DFT results

formula & symmetry & functional & result \\
\hline
KPaV2O8 & P-3m1 & DFT (r2SCAN) & electric field gradient V_zz at V -2.78 ×10²¹ V/m²; asymmetry parameter of the electric field gradient at V 0.00; V quadrupolar coupling constant C_Q (absolute value) 3.49 MHz; highest zero-field quadrupole resonance frequency of the V nuclei 0.748 MHz \\
LaCo2Cu & R3m & DFT (r2SCAN) & electric field gradient V_zz at La -14.3 ×10²¹ V/m²; asymmetry parameter of the electric field gradient at La 0.00; La quadrupolar coupling constant C_Q (absolute value) 71.4 MHz; highest zero-field quadrupole resonance frequency of the La nuclei 15.3 MHz; electric field gradient V_zz at Cu 6.17 ×10²¹ V/m²; asymmetry parameter of the electric field gradient at Cu 0.00 \\
FeZr6Br14 & Cmce & r2SCAN+rVV10 & electric field gradient V_zz at Fe -0.44 ×10²¹ V/m²; asymmetry parameter of the electric field gradient at Fe 0.56 \\
Ho3Ni6Ga2 & Im-3m & DFT (r2SCAN) & electric field gradient V_zz at Ni -3.06 ×10²¹ V/m²; asymmetry parameter of the electric field gradient at Ni 0.02; Ni quadrupolar coupling constant C_Q (absolute value) 12.0 MHz; highest zero-field quadrupole resonance frequency of the Ni nuclei 5.99 MHz; electric field gradient V_zz at Ga 5.03 ×10²¹ V/m²; asymmetry parameter of the electric field gradient at Ga 0.00 \\
Zr2FeCo3 & R-3m & DFT (r2SCAN) & electric field gradient V_zz at Zr 1.12 ×10²¹ V/m²; asymmetry parameter of the electric field gradient at Zr 0.00; Zr quadrupolar coupling constant C_Q (absolute value) 4.78 MHz; highest zero-field quadrupole resonance frequency of the Zr nuclei 1.43 MHz; electric field gradient V_zz at Fe -1.30 ×10²¹ V/m²; asymmetry parameter of the electric field gradient at Fe 0.00 \\
ScV4Al8 & I4/mmm & DFT (r2SCAN) & electric field gradient V_zz at Sc 2.43 ×10²¹ V/m²; asymmetry parameter of the electric field gradient at Sc 0.00; Sc quadrupolar coupling constant C_Q (absolute value) 13.0 MHz; highest zero-field quadrupole resonance frequency of the Sc nuclei 2.78 MHz; electric field gradient V_zz at V -5.48 ×10²¹ V/m²; asymmetry parameter of the electric field gradient at V 0.19 \\
NiRh2Pt6 & C2/m & DFT (r2SCAN) & electric field gradient V_zz at Ni 0.88 ×10²¹ V/m²; asymmetry parameter of the electric field gradient at Ni 0.90; Ni quadrupolar coupling constant C_Q (absolute value) 3.45 MHz; highest zero-field quadrupole resonance frequency of the Ni nuclei 1.94 MHz \\
Mg5PdPt6 & Immm & DFT (r2SCAN) & electric field gradient V_zz at Pd -3.29 ×10²¹ V/m²; asymmetry parameter of the electric field gradient at Pd 0.35; Pd quadrupolar coupling constant C_Q (absolute value) 52.5 MHz; highest zero-field quadrupole resonance frequency of the Pd nuclei 15.4 MHz \\
ZnCr2VO6 & P1 & r2SCAN+U & electric field gradient V_zz at Zn 6.57 ×10²¹ V/m²; asymmetry parameter of the electric field gradient at Zn 0.05; Zn quadrupolar coupling constant C_Q (absolute value) 19.4 MHz; highest zero-field quadrupole resonance frequency of the Zn nuclei 5.81 MHz; electric field gradient V_zz at V 8.71 ×10²¹ V/m²; asymmetry parameter of the electric field gradient at V 0.15 \\
Mo2AlB2 & P4/mbm & DFT (r2SCAN) & electric field gradient V_zz at Mo -3.29 ×10²¹ V/m²; asymmetry parameter of the electric field gradient at Mo 0.04; Mo quadrupolar coupling constant C_Q (absolute value) 1.75 MHz; highest zero-field quadrupole resonance frequency of the Mo nuclei 0.524 MHz; electric field gradient V_zz at Al -0.92 ×10²¹ V/m²; asymmetry parameter of the electric field gradient at Al 0.00 \\
InSnSbSe & R3m & r2SCAN+rVV10 & electric field gradient V_zz at In 3.84 ×10²¹ V/m²; asymmetry parameter of the electric field gradient at In 0.00; In quadrupolar coupling constant C_Q (absolute value) 71.6 MHz; highest zero-field quadrupole resonance frequency of the In nuclei 11.9 MHz; electric field gradient V_zz at Sn -18.7 ×10²¹ V/m²; asymmetry parameter of the electric field gradient at Sn 0.00 \\
CaMgBi2 & I4/mmm & r2SCAN+rVV10 & electric field gradient V_zz at Ca 0.25 ×10²¹ V/m²; asymmetry parameter of the electric field gradient at Ca 0.00; Ca quadrupolar coupling constant C_Q (absolute value) 0.245 MHz; highest zero-field quadrupole resonance frequency of the Ca nuclei 0.052 MHz; electric field gradient V_zz at Mg 0.11 ×10²¹ V/m²; asymmetry parameter of the electric field gradient at Mg 0.00 \\
Cs2NbTe3 & Cmcm & r2SCAN+rVV10 & electric field gradient V_zz at Cs 6.20 ×10²¹ V/m²; asymmetry parameter of the electric field gradient at Cs 0.73; Cs quadrupolar coupling constant C_Q (absolute value) 0.515 MHz; highest zero-field quadrupole resonance frequency of the Cs nuclei 0.104 MHz; electric field gradient V_zz at Nb 11.1 ×10²¹ V/m²; asymmetry parameter of the electric field gradient at Nb 0.00 \\
Mg3(AsO4)2·8H2O & C2/m & r2SCAN+rVV10 & electric field gradient V_zz at As 3.10 ×10²¹ V/m²; asymmetry parameter of the electric field gradient at As 0.80; As quadrupolar coupling constant C_Q (absolute value) 23.3 MHz; highest zero-field quadrupole resonance frequency of the As nuclei 12.8 MHz \\
Na2CdTiF8 & Cmmm & DFT (r2SCAN) & electric field gradient V_zz at Ti 2.22 ×10²¹ V/m²; asymmetry parameter of the electric field gradient at Ti 0.74; Ti quadrupolar coupling constant C_Q (absolute value) 13.3 MHz; highest zero-field quadrupole resonance frequency of the Ti nuclei 2.68 MHz \\
YGaGe & P3m1 & DFT (r2SCAN) & electric field gradient V_zz at Ge -1.35 ×10²¹ V/m²; asymmetry parameter of the electric field gradient at Ge 0.00; Ge quadrupolar coupling constant C_Q (absolute value) 6.41 MHz; highest zero-field quadrupole resonance frequency of the Ge nuclei 1.07 MHz \\
CsCaSbI6 & P312 & r2SCAN+rVV10 & electric field gradient V_zz at Cs -2.11 ×10²¹ V/m²; asymmetry parameter of the electric field gradient at Cs 0.00; Cs quadrupolar coupling constant C_Q (absolute value) 0.175 MHz; highest zero-field quadrupole resonance frequency of the Cs nuclei 0.038 MHz; electric field gradient V_zz at Ca 0.017 ×10²¹ V/m²; asymmetry parameter of the electric field gradient at Ca 0.00 \\
La2LuSi2 & P4/mbm & DFT (r2SCAN) & electric field gradient V_zz at La 10.6 ×10²¹ V/m²; asymmetry parameter of the electric field gradient at La 0.07; La quadrupolar coupling constant C_Q (absolute value) 52.7 MHz; highest zero-field quadrupole resonance frequency of the La nuclei 11.3 MHz; electric field gradient V_zz at Lu 15.1 ×10²¹ V/m²; asymmetry parameter of the electric field gradient at Lu 0.00 \\
RbPbCo2Br8 & R-3 & r2SCAN+U+rVV10 & electric field gradient V_zz at Rb 0.27 ×10²¹ V/m²; asymmetry parameter of the electric field gradient at Rb 0.16; Rb quadrupolar coupling constant C_Q (absolute value) 0.879 MHz; highest zero-field quadrupole resonance frequency of the Rb nuclei 0.442 MHz; electric field gradient V_zz at Pb -1.04 ×10²¹ V/m²; asymmetry parameter of the electric field gradient at Pb 0.12 \\
CaSi2 & P63mc & DFT (r2SCAN) & electric field gradient V_zz at Ca -0.03 ×10²¹ V/m² \\
Sc3MgZn4 & I4/mmm & DFT (r2SCAN) & electric field gradient V_zz at Mg 0.23 ×10²¹ V/m²; asymmetry parameter of the electric field gradient at Mg 0.00; Mg quadrupolar coupling constant C_Q (absolute value) 1.12 MHz; highest zero-field quadrupole resonance frequency of the Mg nuclei 0.336 MHz; electric field gradient V_zz at Zn 1.61 ×10²¹ V/m²; asymmetry parameter of the electric field gradient at Zn 0.23 \\
NiPd14Ga & Amm2 & DFT (r2SCAN) & electric field gradient V_zz at Ni -3.02 ×10²¹ V/m²; asymmetry parameter of the electric field gradient at Ni 0.20; Ni quadrupolar coupling constant C_Q (absolute value) 11.8 MHz; highest zero-field quadrupole resonance frequency of the Ni nuclei 5.95 MHz; electric field gradient V_zz at Ga -2.93 ×10²¹ V/m²; asymmetry parameter of the electric field gradient at Ga 0.07 \\
Rb2NiCo2S4 & Fmmm & DFT (r2SCAN) & electric field gradient V_zz at Rb -2.97 ×10²¹ V/m²; asymmetry parameter of the electric field gradient at Rb 0.18; Rb quadrupolar coupling constant C_Q (absolute value) 9.60 MHz; highest zero-field quadrupole resonance frequency of the Rb nuclei 4.83 MHz; electric field gradient V_zz at Ni -11.8 ×10²¹ V/m²; asymmetry parameter of the electric field gradient at Ni 0.64 \\
ZnIn2SnSb4 & I-42m & r2SCAN+rVV10 & electric field gradient V_zz at Zn 0.093 ×10²¹ V/m²; asymmetry parameter of the electric field gradient at Zn 0.00; Zn quadrupolar coupling constant C_Q (absolute value) 0.273 MHz; highest zero-field quadrupole resonance frequency of the Zn nuclei 0.082 MHz; electric field gradient V_zz at In -0.87 ×10²¹ V/m²; asymmetry parameter of the electric field gradient at In 0.00 \\
BaCaHfSnO6 & F-43m & DFT (r2SCAN) & electric field gradient V_zz at Ba 0.00 ×10²¹ V/m²; electric field gradient V_zz at Ca 0.00 ×10²¹ V/m²; electric field gradient V_zz at Hf 0.00 ×10²¹ V/m²; electric field gradient V_zz at Sn 0.00 ×10²¹ V/m²; electric field gradient V_zz at O 3.98 ×10²¹ V/m²; asymmetry parameter of the electric field gradient at O 0.69 \\
BaAg2TiF8 & P2/m & DFT (r2SCAN) & electric field gradient V_zz at Ag 11.5 ×10²¹ V/m²; asymmetry parameter of the electric field gradient at Ag 0.16; electric field gradient V_zz at Ba -16.4 ×10²¹ V/m²; asymmetry parameter of the electric field gradient at Ba 0.64; Ba quadrupolar coupling constant C_Q (absolute value) 93.5 MHz; highest zero-field quadrupole resonance frequency of the Ba nuclei 49.8 MHz \\
Sr3Pd7Cu2 & R-3m & DFT (r2SCAN) & electric field gradient V_zz at Cu -4.71 ×10²¹ V/m²; asymmetry parameter of the electric field gradient at Cu 0.00; Cu quadrupolar coupling constant C_Q (absolute value) 25.1 MHz; highest zero-field quadrupole resonance frequency of the Cu nuclei 12.5 MHz \\
La3In3Ga & C2/m & DFT (r2SCAN) & electric field gradient V_zz at Ga 2.29 ×10²¹ V/m²; asymmetry parameter of the electric field gradient at Ga 0.11; Ga quadrupolar coupling constant C_Q (absolute value) 9.49 MHz; highest zero-field quadrupole resonance frequency of the Ga nuclei 4.75 MHz \\
CsRhIrSb2 & I-4m2 & r2SCAN+rVV10 & electric field gradient V_zz at Sb -10.5 ×10²¹ V/m²; asymmetry parameter of the electric field gradient at Sb 0.11; Sb quadrupolar coupling constant C_Q (absolute value) 138 MHz; highest zero-field quadrupole resonance frequency of the Sb nuclei 41.3 MHz \\
Ca2Cu(AsO4)2·2H2O & P21/c & r2SCAN+U & electric field gradient V_zz at Ca 1.49 ×10²¹ V/m²; asymmetry parameter of the electric field gradient at Ca 0.57; Ca quadrupolar coupling constant C_Q (absolute value) 1.47 MHz; highest zero-field quadrupole resonance frequency of the Ca nuclei 0.304 MHz; electric field gradient V_zz at Cu -18.6 ×10²¹ V/m²; asymmetry parameter of the electric field gradient at Cu 0.22 \\
K2Pb2Ge2O7 & P-3 & DFT (r2SCAN) & electric field gradient V_zz at K 0.43 ×10²¹ V/m²; asymmetry parameter of the electric field gradient at K 0.00; K quadrupolar coupling constant C_Q (absolute value) 0.626 MHz; highest zero-field quadrupole resonance frequency of the K nuclei 0.313 MHz; electric field gradient V_zz at Pb -37.7 ×10²¹ V/m²; asymmetry parameter of the electric field gradient at Pb 0.00 \\
Ca2YGa6 & P6/mmm & DFT (r2SCAN) & electric field gradient V_zz at Ca 0.35 ×10²¹ V/m²; asymmetry parameter of the electric field gradient at Ca 0.00; Ca quadrupolar coupling constant C_Q (absolute value) 0.341 MHz; highest zero-field quadrupole resonance frequency of the Ca nuclei 0.073 MHz; electric field gradient V_zz at Y 0.91 ×10²¹ V/m²; asymmetry parameter of the electric field gradient at Y 0.00 \\